Calculated properties

silicon sesquitelluride in No. 1; DFT-PBEsol; formation energy 0.15 eV per atom [observed: Si2Te3 (P-31c): formation enthalpy -18.3 kcal/mol (mass spectrometry of vapour)]
C49-titanium disilicide; DFT-HSE06; density of states within about 0.2 eV of the Fermi level 0.193 states/eV per atom
SrLa2ZrO6 in No. 148; LAK; hole mass (harmonic mean over directions) 1.769 m_e
Ba4BiI5 in No. 71; PET-OMAD-S (machine-learned potential); shear modulus (Hill average) 8.32 GPa; Young's modulus (Hill average) 21.27 GPa; Poisson's ratio (Hill average) 0.278; longitudinal speed of sound in a polycrystal 2.358 km/s; transverse speed of sound in a polycrystal 1.307 km/s; elastic Debye temperature 119.7 K